crystal	case	functional	quadrupole coupling eQVzz/h of ⁶⁷Zn [MHz]	net spin on the atom (in its Voronoi cell) [electrons]
wurtzite ZnO	O_i defect, charge +1, spin 1/2, about C1 symmetry, nucleus: Zn with 4 O at 1.97 to 1.98 Å, 2.92 Å from the atom with the most spin	r2SCAN on HSE06 geometries	-2.07	0.001